| Crystal | Symmetry | Functional | Average volume per atom [Å3/atom] |
|---|---|---|---|
| KLaSiSe2S2 | P21 | DFT-r2SCAN | 28 |
| CdNiO2 | Pmmm | PET-OMat-S (machine-learned potential) | 12 |